First-principles data

We ran binary-encounter-Bethe (BEB) theory on G0W0 levels//ωB97X-D3(BJ) on gaseous Ir(allyl)(CO)2 (name: (allyl)dicarbonyliridium) (remark: not checked against measurements) and found that its σ_ion (total, electron impact, 50 eV) is 20.0 Å², its σ_ion (total, electron impact, 70 eV) is 21.2 Å², its σ_ion (total, electron impact, 100 eV) is 20.8 Å², its σ_ion (total, electron impact, 200 eV) is 16.9 Å², its σ_ion (total, electron impact, 500 eV) is 10.1 Å² and its σ_ion (total, electron impact, 1000 eV) is 6.17 Å².